DFT results

the reaction CH3CH2I* → CH3CHI* + H* on Ru(0001) precovered with 1.9 chd per nm², 1.59 nm² cell, chd: 1,3-cyclohexadiene by r2SCAN+rVV10//rev-vdW-DF2 (remark: the same calculation in rev-vdW-DF2 missed its lab check on clean surfaces' barriers; only an estimate, as no saddle converged; the clean surface's cell may differ in width; the clean surface's value is doubtful; further bonds break past the saddle; the top lies below the separated reactants or products) => ΔETS relative to the clean surface (gas-phase reference for both) 0.88 eV
amorphous oxide with a metal composition of In:Ga:Zn = 4:2:3, O atom (of a hydroxyl; neighbours Zn at 1.97 Å (which has 4 O), In at 2.11 Å (5 O); H at 0.967 Å; 0.97 Å from the defect) at interstitial H (charge +1; as a hydroxyl; nearest metals Zn at 2.5 Å, In at 2.6 Å, Ga at 2.6 Å, In at 3.3 Å and Ga at 3.4 Å), 1 eV line broadening, absolute energy scale set by the measured peak of ZnO by r2SCAN with a full core hole (remark: not checked against measurements; a learned potential made the glass; includes a lasting rearrangement of the glass) => cross section at the 1st of 2 maxima in the O K-edge NEXAFS spectrum 1.25 Mb, O K-edge XANES peak height (absolute cross section, 2nd of 2 peaks) 0.57 Mb
amorphous Ga-Zn oxide (Ga:Zn = 2:1), O vacancy (charge +2) by r²SCAN (remark: not checked against measurements; a learned potential made the glass; with the core hole its sign may differ; some sites include a lasting rearrangement of the glass) => initial-state O 1s ΔBE scatter (1σ) among 34 sites, each averaged over O within 4 Å of the defect, relative to the same atoms without the defect 0.14 eV
one Sr atom on suspended single-layer 1H-NbS2 with two vertically aligned S vacancies, one per face, at its adsorption site by rev-vdW-DF2 => QB(Sr) 1.47 e, Hirshfeld spin moment of Sr 0.00 μ_B, net spin magnetization 0.0 μ_B, nearest-neighbour Sr–S distance 2.93 Å, nearest-neighbour Sr–Nb distance 3.38 Å
Cu(111) (clean surface), C atom (bonded to 3 H and O; one of 3 alike) of intact adsorbed SiPh(OMe)3, surface coverage 0.67 nm⁻² by RPBE ΔSCF on r2SCAN+rVV10 geometries (remark: its lab check passed, but had no case like this) => C 1s core-level binding energy relative to EF (calibrated against one experimental peak) 286.59 eV
α-cristobalite SiO2(101) with 4.9 single silanols per nm², band of the bend of OH bonded to Si (mixed with the Si-O stretch of OH bonded to Si; motion of the slab's own bonds; the higher in wavenumber of 2 such; one mode per cell) at the reacting site before the step O-HfCl3* + glycol → O-HfCl2(OCH2CH2OH)* + HCl (earlier: HfCl4 binds at O-H and loses Cl as HCl), 1.6 nm² cell by PBEsol (remark: such values missed their lab check in r2SCAN+rVV10) => vibrational frequency in the harmonic approximation 982 cm-1
amorphous oxide with a metal composition of In:Ga:Zn = 1:3:2, O atom (bonded to 3 Ga; 3.07 Å from the defect) at an O vacancy (charge 0; the missing O was bonded to 3 Ga; nearest metals Ga at 1.6 Å, Ga at 2.5 Å, Zn at 2.6 Å, Ga at 2.6 Å and Ga at 3.3 Å) by r²SCAN (remark: not checked against measurements; a learned potential made the glass; with the core hole its sign may differ) => initial-state O 1s binding energy relative to the average for oxygen in the defect-free film 0.53 eV, O 1s BE shift (initial state only, same atom, defective minus pristine) -0.20 eV
aqueous-phase oxidation of the Si-H bond of an edge Si(OH)-H unit of a Si₁₀ cage cut from crystalline silicon and terminated with H, as on Si(100), by HF-containing H2O2, 3 more H2O in the explicit shell, preassociated etchant at 1 mol/L, alternative to the lowest route, oxidation in one elementary step by PBE0-D3(BJ)/SMD//B3LYP-D4 (remark: this method missed its lab check) => effective activation Gibbs energy at 25 °C (maximum rise above the lowest preceding minimum, reactants included) 107.4 kJ/mol
(100) germanium with a 2×1 dimer reconstruction and every dimer atom singly H-terminated, etch step (*Ge)2(*GeH)GeH + N2O(g) → (*Ge)2GeH-O-*GeH + N2(g) (N2O inserting O into the Ge-Ge dimer bond), periodic slab with a lateral area of 1.28 nm² by r2SCAN+rVV10 (remark: this method missed its lab check on barriers; a lower path may exist) => forward barrier from the adsorbed state 1.63 eV, E(TS) − E(separated reactants) 1.48 eV, energy barrier for the back reaction from the adsorbed product complex 4.45 eV, effective barrier (largest energy rise from an earlier to a later state along the pathway, including desorption) 1.63 eV
BAs (space group F-43m), substitutional Ge on the B site at the As-core 30° Shockley partial, Burgers vector 1/6⟨112⟩, line along ⟨110⟩, glide plane (111), core structure: glide set, with its core atoms paired along the line, one defect per 13.5 Å of line by r²SCAN (remark: this method missed its lab check in Si; includes the potential of a charged line, which depends on the cell) => binding energy to the dislocation in charge state +1 (positive = attractive) 0.50 eV
C2H6-adsorbed hydroxylated m-HfO2 (001) surface, 7.6 bridging OH groups/nm², undissociated, 0.95 molecules/nm² by rev-vdW-DF2//r2SCAN+rVV10 (remark: not checked against measurements) => adsorption energy, defined as E(adsorbate/surface) − E(surface) − E(free adsorbate) -0.25 eV
O_i near the a-HfO2/a-InGa3Zn2O8 interface, located 1.1 Å inside the amorphous InGa3Zn2O8 layer from interface 1, coordinated by 1 Hf + 1 O at charge +2 and by 1 Ga + 1 Hf + 1 In at charge -2 by HISS (remark: one site in one model; includes a wider rearrangement of the stack; not converged with the cell's size; the same calculation in HSE06 missed its lab check) => 0/-2 CTL referenced to the VBM of amorphous InGa3Zn2O8 2.25 eV
Ga-Zn-O in the amorphous phase (Ga:Zn at. ratio 1:2), Zn atom (bonded to 3 O and 1 H; to 4 O without the defect; 1.76 Å from the defect) at an O vacancy holding two H (charge 0; as two H on metals; the missing O was bonded to 1 Ga and 3 Zn; nearest metals Zn at 2.0 Å, Ga at 2.2 Å, Zn at 2.3 Å, Zn at 2.3 Å and Ga at 3.3 Å) by r²SCAN (remark: not checked against measurements; a learned potential made the glass; with the core hole its sign may differ) => initial-state Zn 1s binding energy relative to the average for zinc in the defect-free film 0.72 eV, Zn 1s BE shift (initial state only, same atom, defective minus pristine) 0.42 eV
In-Ga-O in the amorphous phase (In:Ga at. ratio 2:1), In atom (bonded to 5 O; to 6 O without the defect; 3.67 Å from the defect) at interstitial H (charge -1; as a hydroxyl; nearest metals In at 2.4 Å, In at 2.5 Å, In at 2.5 Å, In at 2.6 Å and Ga at 3.0 Å) by LAK on r2SCAN geometries (remark: such values missed their lab check, which had only other elements; a learned potential made the glass; metals trap two of the electrons, and in HSE06 such forms are almost never as stable as charge +1; includes a lasting rearrangement of the glass) => ¹¹⁵In C_Q 208 MHz
InGaZnO4 (amorphous, low density, 5.24 g/cm³), O atom (neighbours Ga at 1.78 Å (which has 4 O), Ga at 1.89 Å (4 O), Zn at 1.93 Å (4 O); 3.51 Å from the defect) at an O vacancy with one H 4.2 Å away (charge -1; as H on metal; the missing O was bonded to 2 In and 1 Zn; the metals nearest to the vacant site are In at 1.6 Å, In at 1.8 Å, Zn at 2.2 Å, Zn at 2.6 Å and In at 3.4 Å) by LAK on r2SCAN geometries (remark: such values missed their lab check; a learned potential made the glass; metals trap two of the electrons, and in HSE06 such forms are almost never as stable as charge +1) => nuclear quadrupole coupling constant C_Q of ¹⁷O 4.91 MHz, asymmetry parameter η of the electric field gradient tensor 0.46
4H-SiC (space group P6_3mc), complex formed by a C interstitial and a substitutional Mg impurity at the Si site, lowest-energy structure taken separately for each charge by HSE06 (remark: not checked against measurements) => ε(0/-1) − E_VBM at ΔV/V = -1.5% (hydrostatic) 1.851 eV, ε(0/-1) − E_VBM at ΔV/V = +1.5% (hydrostatic) 1.835 eV, ε(0/-1) − E_VBM at +2% biaxial (001) strain 1.654 eV, thermodynamic transition level (0/-1) relative to the valence band maximum, uniaxial stress along [100] giving -1% strain, energetically preferred orientation 1.793 eV, thermodynamic transition level (0/-1) relative to the valence band maximum, uniaxial stress along [100] giving +1% strain, energetically preferred orientation 1.759 eV
monoclinic ZrO2 (space group P21/c), N on O's site next to N on O's site, charge +1, spin 1/2, on the O site with 3 Zr at a mean 2.09 Å and the O site with 3 Zr at a mean 2.09 Å, about C1 symmetry, nucleus: N with 1 N at 1.35 Å and 3 Zr at 2.21 to 2.22 Å, part of the defect, 1.35 Å from the atom with the most spin by HSE06 => isotropic part of the nitrogen-14 hyperfine tensor 3.19 MHz, ¹⁴N anisotropic hyperfine constant b (A∥ = a + 2b) 13.1 MHz, N↑ − N↓ in the atom's Voronoi cell 0.250 electrons, net s-electron spin within the atom's projector augmented-wave sphere 0.004 electrons, net p-electron spin within the atom's projector augmented-wave sphere 0.156 electrons
TiB2 (space group P6/mmm), C_{i} migration by RPBE on rescaled r2SCAN geometries (remark: not checked against measurements; one hop wasn't confirmed by a DFT saddle, so a barrier may be higher; reaching this path from the most stable site may cost more) => migration barrier for 3D diffusion without ZPE correction 0.67 eV, 3D diffusion barrier with r2SCAN zero-point correction 0.61 eV
reaction Si2Cl6* → 2 SiCl3* on Co/Si-terminated CoSi(100) precovered with 6.8 Cl per nm², simulation cell of 1.17 nm² in the surface plane by harmonic transition-state theory on rev-vdW-DF2 (remark: this method missed its lab check on clean surfaces' barriers; the layer rearranges into a higher form than its reference, and a lower one may exist; only an estimate, as no saddle converged; may be too fast, as any rise to the separated fragments isn't counted) => log10 of the forward rate constant in s⁻¹ at 200 °C -25.7, log10 of the forward rate constant in s⁻¹ at 300 °C -19.2, log10 of the forward rate constant in s⁻¹ at 400 °C -14.6, log₁₀ of the reaction probability per gas-surface collision at 300 °C, without blocking by the layer -32.5
amorphous In-Ga oxide (In:Ga = 1:5), O atom (bonded to 1 In and 2 Ga; 3.45 Å from the defect) at an O vacancy (charge 0; the missing O was bonded to 1 In and 2 Ga; nearest metals Ga at 1.6 Å, Ga at 2.1 Å, In at 2.2 Å, Ga at 3.0 Å and Ga at 3.3 Å) by r²SCAN (remark: such values missed their lab check; a learned potential made the glass) => nuclear quadrupole coupling constant C_Q of ¹⁷O 5.55 MHz, asymmetry parameter η of the electric field gradient tensor 0.23
amorphous oxide with a metal composition of In:Ga:Zn = 2:1:3, O atom (bonded to 1 Ga and 2 Zn; to 1 In, 1 Ga and 2 Zn without the defect; 3.07 Å from the defect) at two interstitial H from a split H2 (charge 0; as one H on metal and a hydroxyl; the metals nearest to either H are Zn at 1.7 Å, Zn at 1.8 Å, Zn at 2.2 Å, In at 2.6 Å and In at 2.8 Å) by r²SCAN (remark: not checked against measurements; a learned potential made the glass; with the core hole its sign may differ) => initial-state O 1s binding energy relative to the average for oxygen in the defect-free film 0.16 eV, O 1s BE shift (initial state only, same atom, defective minus pristine) 0.03 eV
a-Ga2O3, O atom (bonded to 3 Ga; 2.90 Å from the defect) at interstitial H (charge -1; as a hydroxyl; nearest metals Ga at 2.5 Å, Ga at 2.5 Å, Ga at 2.7 Å, Ga at 3.2 Å and Ga at 3.2 Å) by r²SCAN (remark: such values missed their lab check; a learned potential made the glass; metals trap two of the electrons) => nuclear quadrupole coupling constant C_Q of ¹⁷O 5.82 MHz, asymmetry parameter η of the electric field gradient tensor 0.22
amorphous Ga-Zn oxide (Ga:Zn = 1:1), Zn atom (bonded to 4 O; 3.49 Å from the defect) at an O vacancy with one H 2.5 Å away (charge -1; as H on metal; the missing O was bonded to 1 Ga and 2 Zn; the metals nearest to the vacant site are Ga at 1.6 Å, Zn at 1.7 Å, Zn at 2.2 Å, Ga at 2.9 Å and Ga at 3.3 Å) by HSE06 on r2SCAN geometries (remark: such values missed their lab check; a learned potential made the glass; metals trap two of the electrons) => ⁶⁷Zn quadrupole coupling constant (C_Q) 23.9 MHz
bare (0001)-oriented β-Si3N4 surface, Cl atom (in Cl2HSi; bonded to Si, and to Si of the surface) of reacted SiHCl3 (split into Cl2HSi (on N and Si) and Cl (on Si)), surface coverage 0.67 nm⁻² by r2SCAN on r2SCAN+rVV10 geometries (remark: the surface is metastable, as it has a lower form; other products may be lower) => Bader charge on Cl in the ground state -0.75 e, final-state Bader charge of Cl, including the core-hole charge -0.05 e, Bader electrons gained by the adsorbate upon core-hole creation (overestimates the charge transfer) 0.24